First-principles data

[r²SCAN] InCsSe₂ (C2/c): theoretical density = 4.377 g/cm3, avg. NN distance r_NN = 2.900 Å, lattice parameter a = 8.299 Å, b-axis length = 12.42 Å, lattice parameter c = 6.661 Å, conventional unit cell angle β = 116.3 deg
[LDA] TiHfN (P4/nmm): DOS near E_F (about ±0.2 eV) = 0.586 states/eV per atom
[evGW0@r2SCAN] Ba3MgTa2O9 (P-3m1): computed bandgap = 5.38 eV
[HSE06] Y2InCu3O6 (C2/m) (remark: doubtful: it includes the strain energy of another functional's geometry): alloy formation enthalpy from the R3̄m parent compounds YCuO₂ and InCuO₂ = 21.55 meV/atom